| Compound | Functional | Remark | Result |
|---|---|---|---|
| 57.3SnO2-19.8ZnO-18.7SiO2-4.2Al2O3 glass (mol%) | r2SCAN+rVV10 | a learned potential made the glass | mass density 5.467 g/cm^3; Young modulus 114 GPa; average cation CN 5.14; avg. bond length 1.975 Å; formation energy relative to the pure elements -2.05 eV atom⁻¹ |
| amorphous As22Se65.5S12.5 | a learned potential | - | mass density 3.934 g/cm^3; total atom concentration 32.80 atoms/nm³; average number of nearest neighbors per atom 2.22 |
| 64.7HfO2-15.6La2O3-19.7SiO2 glass (mol%) | r2SCAN+rVV10 | a learned potential made the glass | mass density 7.408 g/cm^3; Young modulus 108 GPa; average cation CN 6.20; avg. bond length 2.181 Å; formation energy relative to the pure elements -3.63 eV atom⁻¹ |
| As36Ge28S36 glass | r2SCAN+rVV10 | a learned potential made the glass | mass density 3.867 g/cm^3; Young modulus 29.0 GPa; average number of nearest neighbors per atom 2.90; avg. bond length 2.370 Å; formation energy relative to the pure elements -0.0873 eV atom⁻¹ |
| glassy Ni55P22B18Co5 | r2SCAN | a learned potential made the glass | mass density 7.094 g/cm^3; average number of nearest neighbors per atom 10.4; avg. bond length 2.353 Å; formation energy relative to the pure elements -0.261 eV atom⁻¹ |
| Ge28Sb27Te39Se6 glass | r2SCAN+rVV10 | a learned potential made the glass | mass density 5.656 g/cm^3; Young modulus 26.9 GPa; average number of nearest neighbors per atom 2.94; avg. bond length 2.750 Å; formation energy relative to the pure elements 0.0433 eV atom⁻¹ |
| amorphous As9Ge9Te82 | r2SCAN+rVV10 | a learned potential made the glass | mass density 5.520 g/cm^3; Young modulus 17.9 GPa; average number of nearest neighbors per atom 2.41; avg. bond length 2.736 Å; formation energy relative to the pure elements 0.106 eV atom⁻¹ |
| Ge34Si8Te51Se7 glass | r2SCAN+rVV10 | a learned potential made the glass | mass density 5.102 g/cm^3; Young modulus 24.0 GPa; average number of nearest neighbors per atom 2.81; avg. bond length 2.635 Å; formation energy relative to the pure elements 0.0119 eV atom⁻¹ |